Hg4OF6 (space group P63mc) by DFT (r2SCAN) → theoretical bandgap 0.66 eV